crystal, symmetry, case, method, result
rhombohedral Al3GaIn3As7, #160, at the lattice parameters of In3GaAl3Sb7, HSE06, calculated electronic band gap 0.00 eV
tetragonal ordered Hf1.5Zr0.5ZnIn, #107, -, r2SCAN, formation energy -0.25 eV per atom